First-principles data

With hybrid DFT (HSE06), we obtain for vanadium (V, which isn't a vacancy) on Si's site next to a vacancy of Si in 4H-SiC (P63mc) (4H polytype, charge -2, spin 1/2, on the hexagonal site of Si and the quasi-cubic site of Si, about C1 symmetry, nucleus: Si with 4 C at 1.83 to 1.91 Å, 1.83 Å from the atom with the most spin, the lower in isotropic coupling's size of 2 such) (remark: the ground state is unsure; the isotropic part lacks core polarization) an isotropic ²⁹Si hyperfine coupling a of 27.7 MHz and an axial ²⁹Si hyperfine coupling b (A∥ = a + 2b) of 0.56 MHz.
Calculations on the complex formed by a Ga substitutional and Mn in an interstitial position (Ga_Si–Mn_i) in Si (silicon) (charge 0, spin 2, about Cs symmetry, nucleus: Si with 4 Si at 2.33 to 2.42 Å and 1 Mn at 2.49 Å, 2.49 Å from the atom with the most spin, mean of 2 alike) with DD-PBE0 on HSE06 geometries (remark: the isotropic part lacks core polarization) yield an isotropic ²⁹Si hyperfine coupling a of 6.29 MHz and an axial ²⁹Si hyperfine coupling b (A∥ = a + 2b) of 1.13 MHz.